Crystal	Space group	Case	Theory	Remark	Result
trigonal Cu2 La1 Na1 P2	#164	-	r²SCAN	-	density of electronic states g(E) within roughly 0.2 eV on either side of the Fermi level 0.108 states/eV per atom
monoclinic Cd1 Pb4 S2 Te3	#8	at 1 GPa	r²SCAN	-	lattice parameter a 14.82 Å; b lattice parameter 4.317 Å; unit-cell edge length c 10.55 Å; ρ 7.693 g/cc; mean NN distance 2.898 Å; min. Te–1NN distance 2.892 Å
rhombohedral Ga2 Ge1 Mg1 O6	#146	-	PBEsol	-	computed energy gap 3.01 eV
K4Te3Se	Pm	-	PBEsol	-	extinction coefficient κ (λ = 193 nm) 1.667
τ-manganese aluminum	-	-	HSE06	doubtful	volume per atom 15.2 Å³/atom
tetragonal Be1 Cu2 Ge1 S4	#82	-0.5% biaxial strain in the (001) plane	PBEsol	-	computed lowest direct bandgap 1.046 eV
monoclinic Al2 O7 Ti2	#12	-	LDA	-	directional harmonic mean hole mass ⟨1/mh*⟩⁻¹ 1.434 m_e
monoclinic Cl2 Mg2 O1 S1	#5	-	r2SCAN+D3(BJ)	-	volume per atom 18.4 Å³/atom
tetragonal Co1 Pt6 Sn1	#123	-1% biaxial strain in the (001) plane	PBEsol	-	net spin moment 0.43 Bohr magnetons per atom
Ti2Ge	I4/mcm	-	r²SCAN	-	bulk modulus B 139 GPa
rhombohedral Be2 Cs2 F8 Sr1	#166	-	r²SCAN	-	conduction-band effective mass 0.52 m_e
Al8P5Bi3	Amm2	-	mTASK	-	computed lowest direct bandgap 1.272 eV